Calculated properties

Q: What does MACE-MPA-0 (machine-learned potential) give for GaAlPSb (R3m) (-1% biaxial strain in the (0001) plane)?
A: The energy relative to the unstrained structure is 1.995 meV per atom and the average in-plane stress (tensile positive) is -1.291 GPa.

Task: estimate the DFT (PBE) result for LiCuCl2 (P3m1) (remark: without LO-TO splitting).
Answer: top zone-centre optical mode 327 cm⁻¹

Q: What does DFT (PBE) give for CuO (Fm-3m) (at 16 GPa)?
A: The calculated band gap is 0.00 eV.

Q: What does DFT (PBE) give for Ni (Im-3m)?
A: The net spin moment is 0.53 Bohr magnetons per atom.
Experiment gives Ni (bcc, Im-3m) a saturation moment per atom of 0.52 μB (film, grown on GaAs(100), thickness up to 3.5 nm).